Simulation summary

ZnCu₂Si₂ in C2/m, -1% (001) biaxial strain by DFT (r2SCAN) => longest distance from Cu to its first shell of neighbours 2.633 Å, strain normal to the (001) plane 1.136 %
InCuO in P21/m, at 3 GPa by DFT (r2SCAN) => longest distance from Cu to its first shell of neighbours 1.878 Å, change in volume -5.932 %
Cu₂MgSiSSe₃ in Cm, +1.6% (001) biaxial strain by hybrid DFT (HSE06) => longest distance from Cu to its first shell of neighbours 2.461 Å, strain normal to the (001) plane -2.100 %
lapieite (NiCuSbS₃) by DFT (r2SCAN) => longest distance from Cu to its first shell of neighbours 2.279 Å
CoCu2Al4 in C2/m, +3% biaxial strain in the (001) plane by DFT (r2SCAN) => longest distance from Cu to its first shell of neighbours 2.857 Å, strain normal to the (001) plane -4.807 %
CuFe₂Zr₃ in Cmmm, +2% (001) biaxial strain by DFT (r2SCAN) => longest distance from Cu to its first shell of neighbours 3.286 Å, strain normal to the (001) plane -1.357 %
Sn₂Ni₃Cu₃ in Pm, -1.2% (010) biaxial strain by DFT (r2SCAN) => longest distance from Cu to its first shell of neighbours 2.777 Å, strain normal to the (010) plane 1.072 %
AuCu₅Co₄Hf₆ in Amm2 by DFT (r2SCAN) => longest distance from Cu to its first shell of neighbours 3.177 Å